DFT results

Task: estimate the DFT (r2SCAN) result for Rb₃NaCd₂F₉ (space group P3̄m1).
Answer: partial DOS of Cd 4d states at EF per eV and Cd atom 0.33 and partial DOS of F 2p states at EF per eV and F atom 0.27